We ran SevenNet-0 (machine-learned potential) on α-WO3 (space group #129) and found that its energy relative to the P-421m structure is 0.04 meV/atom.